Simulation summary

## clean wurtzite ZnO(10-10) surface, ligand transfer O* + GeF4 → O-GeF3* + F*, which hands F to a top Zn atom (originally bonded to 3 O), lateral cell area of 1.34 nm²
r2SCAN+rVV10 results
remark: the saddle covers only a later part of the step
Bader charge of the reacting Zn atom at the transition state: 1.34 e
Bader charge of the reacting O atom at the transition state: -1.28 e
Bader charge of the reacting Ge atom at the transition state: 2.62 e
Bader charge of the reacting F atom at the transition state: -0.75 e